Simulation summary

Within HSE06 ΔSCF, a Zn atom (bonded to 4 O at 1.93 to 2.06 Å; 5.5 Å into the amorphous InGaZnO4 from the interface) in a stack of amorphous SiO2 on amorphous InGaZnO4 (remark: atoms' shifts narrowly missed their lab check; one small model of the interface) is found to have an E$_{B}$ − ⟨E$_{B}$⟩ for Zn 2p (average taken inside the amorphous InGaZnO$_{4}$) of -0.14 eV.
Within LAK ΔSCF on r2SCAN geometries, a Zn atom (neighbours O at 1.87, 1.90 and 1.93 Å; nearest metal In at 2.99 Å; 1.94 Å from the defect) at an O vacancy (charge +2; the missing O was bonded to 1 In and 3 Zn; nearest metals Zn at 1.9 Å, Zn at 2.1 Å, In at 2.6 Å, Zn at 2.9 Å and Ga at 3.3 Å) in a-InGaZnO$_{4}$ model prepared by cooling at 270 K/ps (remark: not checked against measurements; a learned potential made the glass; includes a lasting rearrangement of the glass; without the cell's charged background, about 0.2 eV higher per unit of positive charge) is found to have a Zn 2p BE shift vs. mean Zn BE of the defect-free film of 0.46 eV.
Within LAK ΔSCF on r2SCAN geometries, a Zn atom (with a share of the trapped electrons; neighbours O at 1.99, 2.00 and 2.08 Å; nearest metal Ga at 2.39 Å; 1.59 Å from the defect) at an O vacancy (charge 0; the missing O was bonded to 1 Ga and 2 Zn; nearest metals Ga at 1.4 Å, Zn at 1.6 Å, Zn at 2.2 Å, Ga at 3.1 Å and Ga at 3.5 Å) in a-GaZnO (Ga:Zn = 1:1) (remark: not checked against measurements; a learned potential made the glass) is found to have a Zn 2p BE shift vs. mean Zn BE of the defect-free film of -0.27 eV.
A Zn atom (neighbours O at 1.93, 1.94 and 1.99 Å; H at 1.72 and 1.90 Å; nearest metal Ga at 2.91 Å; 1.72 Å from the defect) at an O vacancy holding two H (charge 0; as two H on metals; the missing O was bonded to 2 In and 2 Zn; nearest metals Zn at 1.8 Å, In at 2.2 Å, In at 2.4 Å, Zn at 3.0 Å and Ga at 3.4 Å) in In-Ga-Zn oxide (amorphous, 1:1:2 metal atomic ratio) was studied in r2SCAN ΔSCF (remark: not checked against measurements; a learned potential made the glass), where its Zn 2p BE shift vs. mean Zn BE of the defect-free film equals -0.56 eV.
Within HSE06 ΔSCF on r2SCAN geometries, a Zn atom (neighbours O at 1.94, 1.97 and 1.99 Å; H at 1.70 Å; nearest metal In at 2.97 Å; 1.7 Å from the defect) at an O vacancy holding one H (charge +1; as H on metal; the missing O was bonded to 1 In, 1 Ga and 2 Zn; nearest metals Zn at 1.8 Å, Zn at 2.1 Å, In at 2.5 Å, Ga at 2.9 Å and Zn at 3.4 Å) in In-Ga-Zn oxide (amorphous, 4:2:3 metal atomic ratio) (remark: not checked against measurements; a learned potential made the glass; without the cell's charged background, about 0.2 eV higher per unit of positive charge) is found to have a Zn 2p BE shift vs. mean Zn BE of the defect-free film of 0.33 eV.
A Zn atom (with a share of the trapped electrons; neighbours O at 1.89, 2.01 and 2.03 Å; nearest metal In at 2.64 Å; 3.81 Å from the defect) at interstitial H (charge -1; as a hydroxyl; nearest metals Ga at 2.4 Å, Ga at 2.5 Å, In at 2.6 Å, Zn at 3.0 Å and In at 3.1 Å) in In-Ga-Zn oxide (amorphous, 5:1:3 metal atomic ratio) was studied in r2SCAN ΔSCF (remark: not checked against measurements; a learned potential made the glass; it may ionize in a larger cell; metals trap two of the electrons, and in HSE06 such forms are almost never as stable as charge +1; includes a lasting rearrangement of the glass; without the cell's charged background, about 0.2 eV higher per unit of positive charge), where its Zn 2p BE shift vs. mean Zn BE of the defect-free film equals -0.08 eV.
Within HSE06 ΔSCF on r2SCAN geometries, a Zn atom (neighbours O at 1.91, 1.94 and 2.01 Å; H at 1.70 Å; nearest metal Zn at 2.97 Å; 1.7 Å from the defect) at interstitial H (charge -1; as H on metal; nearest metals Zn at 1.7 Å, In at 1.9 Å, Zn at 2.3 Å, In at 2.7 Å and In at 3.3 Å) in amorphous In-Ga-Zn oxide (In:Ga:Zn = 3:1:1) (remark: not checked against measurements; a learned potential made the glass; usually not the lowest form at this charge; includes a lasting rearrangement of the glass; without the cell's charged background, about 0.2 eV higher per unit of positive charge) is found to have a Zn 2p BE shift vs. mean Zn BE of the defect-free film of 0.01 eV.
Within LAK ΔSCF on r2SCAN geometries, a Zn atom (neighbours O at 1.92, 1.93, 1.99 and 2.01 Å; nearest metal Zn at 2.94 Å) in In-Ga-Zn oxide (amorphous, 4:1:1 metal atomic ratio) (non-defective cell, melt-quench realization 1) (remark: not checked against measurements; a learned potential made the glass) is found to have a Zn 2p BE shift vs. mean Zn BE of the defect-free film of -0.20 eV.
A Zn atom (neighbours O at 1.95, 1.96 and 1.97 Å; H at 1.64 Å; nearest metal Zn at 2.77 Å; 1.64 Å from the defect) at interstitial H (charge -1; as H on metal; nearest metals Zn at 1.6 Å, Zn at 1.7 Å, Ga at 2.3 Å, Zn at 2.9 Å and Zn at 3.0 Å) in In-Ga-Zn oxide (amorphous, 1:3:6 metal atomic ratio) was studied in r2SCAN ΔSCF (remark: not checked against measurements; a learned potential made the glass; usually not the lowest form at this charge; without the cell's charged background, about 0.2 eV higher per unit of positive charge), where its Zn 2p BE shift vs. mean Zn BE of the defect-free film equals -0.22 eV.
A metal with a share of the trapped electrons at interstitial H (charge -1; with two electrons trapped on metals) in amorphous In-Ga-Zn oxide (In:Ga:Zn = 5:1:6) was studied in HSE06 ΔSCF on r2SCAN geometries (remark: not checked against measurements; a learned potential made the glass; without the cell's charged background, about 0.2 eV higher per unit of positive charge; most sites may ionize in a larger cell; some sites aren't minima in HSE06; most sites include a lasting rearrangement of the glass; most sites are probably less stable than at charge +1), where its lowest shift in Zn 2p core-electron binding energy (ΔCEBE) among 7 zinc sites, measured from the zinc mean in the defect-free film equals -0.59 eV and its Zn 2p core-level binding energy shift relative to the Zn average in the defect-free film (maximum over 7 sites where the atom is Zn) equals 0.33 eV.
A Zn atom (neighbours O at 1.91, 1.93 and 1.99 Å; H at 1.73 Å; nearest metal Zn at 2.94 Å; 1.73 Å from the defect) at an O vacancy holding one H (charge -1; as H on metal; the missing O was bonded to 3 In and 1 Zn; nearest metals Zn at 1.9 Å, In at 2.2 Å, In at 2.2 Å, In at 2.8 Å and Zn at 3.5 Å) in In-Ga-Zn oxide (amorphous, 2:1:1 metal atomic ratio) was studied in LAK ΔSCF on r2SCAN geometries (remark: not checked against measurements; a learned potential made the glass; it may ionize in a larger cell; metals trap two of the electrons, and in HSE06 such forms are almost never as stable as charge +1; without the cell's charged background, about 0.2 eV higher per unit of positive charge), where its Zn 2p BE shift vs. mean Zn BE of the defect-free film equals 0.25 eV.
Within r2SCAN ΔSCF, a Zn atom (neighbours O at 1.88, 1.89 and 1.93 Å; nearest metal Ga at 2.91 Å; 2.44 Å from the defect) at interstitial H (charge +1; as a hydroxyl; nearest metals Ga at 2.4 Å, Zn at 2.4 Å, Zn at 2.4 Å, Zn at 2.7 Å and Zn at 2.9 Å) in a-GaZnO (Ga:Zn = 1:2) (remark: not checked against measurements; a learned potential made the glass; includes a lasting rearrangement of the glass; without the cell's charged background, about 0.2 eV higher per unit of positive charge) is found to have a Zn 2p BE shift vs. mean Zn BE of the defect-free film of 1.06 eV.